| Compound | Case | Theory | Remark | Result |
|---|---|---|---|---|
| reaction MoH2(Cp)* → MoH(Cp)* + H* on Mo(110) | - | RPBE//rev-vdW-DF2 | this method puts whole depositions too far uphill | surface reaction energy ΔE, each adsorbate in its own cell 0.46 eV |
| CH₂CHCH/Pt(111) adsorption system | - | rev-vdW-DF2 | this method missed its lab check | formation energy relative to CH₄(g) and H₂(g) 2.22 eV |
| rocksalt GaN co-doped with 4.17% Be on the cation sublattice and 4.17% O on the anion sublattice | fully relaxed, single Ga₄₆Be₂N₄₆O₂ SQS | HSE06 on r2SCAN+rVV10 geometries | the same calculation in r2SCAN+rVV10 missed its lab check | total energy relative to the wurtzite structure 921.2 meV per formula unit |
| intermediate in the aqueous cleavage of the In-N bond of In(OH)2(H2O)-NHIn(OH)2(H2O) (a cluster model of InN) by HF with H3O⁺ | 3 further explicit waters, etchant at 1 mol/L, its parts already together, a path on which the metal first binds the new group; at this point: with the bond whole and a new group other than water on the metal | B3LYP-D4/C-PCM | - | d(In–N) for the bond to the leaving group 2.198 angstrom; In-F bond length (entering group) 2.058 angstrom; new bond–leaving group bond angle 167 deg |
| Be–Zr pair (neutral atoms, isolated) | lowest-energy electronic state found | scalar-relativistic r2SCAN | - | highest occupied orbital eigenvalue εH at 0.8 Å -4.99 eV; highest occupied orbital eigenvalue εH at 0.9 Å -4.89 eV; highest occupied orbital eigenvalue εH at 1 Å -4.78 eV; highest occupied orbital eigenvalue εH at 1.1 Å -4.69 eV; highest occupied orbital eigenvalue εH at 1.2 Å -4.64 eV; highest occupied orbital eigenvalue εH at 1.3 Å -4.64 eV |
| aqueous cleavage of the Si-O bond of Si(CH3)3-OSi(OH)3 (a cluster model of a silylated oxide or low-k film) by two HF | microsolvated by 3 additional H2O, c(preassociated etchant) = 1 mol/L, direct path without an adduct | ωB97M-V/C-PCM//B3LYP-D4 | this method missed its lab check | Gibbs free energy of activation ΔG‡ at 25 °C for the greatest climb from the reactants or any previously reached minimum 107.1 kJ/mol; log10 of the Eyring rate constant per bond (s⁻¹) at 25 °C and 1 M preassociated etchant -6.0 |
| polar orthorhombic (Pca21) HfO₂ with Sn on 18.8% of the cation sites | stress-free, single Hf₂₆Sn₆O₆₄ special quasirandom structure, collective polarization reversal through the nonpolar tetragonal intermediate | DFT (PBEsol) | not checked against measurements; the tetragonal structure is distorted | ferroelectric switching energy barrier 63.3 meV per formula unit; E_reversed − E_initial (dopants fixed in place) 1.2 meV per formula unit; half the switched polarization along c 48.4 μC/cm² |
| theta-Al₂O₃ | V_O-V_O, most favourable atomic arrangement for each defect charge | DD-r2SCAN | not checked against measurements | relaxation volume in charge state +2 with the Fermi level at the valence band maximum 1.7 Å3; charge-state +2 relaxation volume, Fermi level pinned to the conduction band edge 16.1 Å3; sensitivity of the defect formation energy to biaxial tensile strain in the (001) plane, charge state +2, electron chemical potential at the VBM 29 meV/%; dE^f/dε under [100] uniaxial tension, charge state +2, EF = EV -12 meV/% |
| substitutional Si on the Ta site in amorphous Ta₅₀C₂₅N₂₅ | sample mean, one value per site | PBEsol on r2SCAN geometries | not checked against measurements; a learned potential made the glass | energy of substitution with Si and Ta chemical potentials taken from the bulk elements 2.04 eV |
| the reaction CCC* → C2* + C* on Ru(0001) | - | RPBE//rev-vdW-DF2 | only an estimate, as no saddle converged | forward barrier Ea,fwd, referenced to the adsorbed reactant 1.37 eV |
| Al_Mo in free-standing monolayer 2H-MoTe₂ | - | rev-vdW-DF2 | such values missed their lab check | (-1/-2) defect level above the top of the valence band 1.23 eV; (-1/-2) defect level below the bottom of the conduction band -0.12 eV; absolute (-1/-2) transition level (vacuum level = 0) -3.85 eV |
| a-InZnO (In:Zn = 1:5) | O atom (bonded to 4 Zn; 2.93 Å from the defect) at an O vacancy (charge 0; the missing O was bonded to 3 In and 2 Zn; nearest metals In at 1.5 Å, Zn at 2.2 Å, Zn at 2.3 Å, In at 2.6 Å and In at 2.6 Å) | LAK on r2SCAN geometries | such values missed their lab check; a learned potential made the glass | ¹⁷O quadrupole coupling constant (C_Q) 3.27 MHz |